First-principles data

Task: estimate the HSE06-D3(BJ)//r2SCAN+rVV10 with a ωB97M-V cluster correction result for the reaction O-H* + BCl3 + pyridine → O-BCl2* + pyridine·HCl (first ligand exchange) on α-cristobalite SiO<sub>2</sub>(101) slab with 4.9 single Si–OH groups per square nanometer of surface (1.63 nm² surface cell) (remark: r2SCAN+rVV10 missed its lab check on barriers; a higher saddle may lie on the way; the saddle covers only a later part of the step).
Answer: forward barrier relative to the initial state of the path 0.16 eV, saddle-point energy relative to the reactant asymptote -2.58 eV and overall energy barrier including desorption (largest rise from any state to a subsequent one) 1.65 eV